## chalcopyrite CuInS2 in I-42d
r²SCAN+rVV10 results
remark: the highest of several in any direction
long-wavelength LO phonon frequency ω$_{LO}$: 344 1/cm